DFT results

compound  space group  method  remark  volume per atom [Å³ per atom]
ZnSb2Se  R3m  rVV10  doubtful: it relaxed to a cell whose proportions differ from the given one's by over 8%  30.0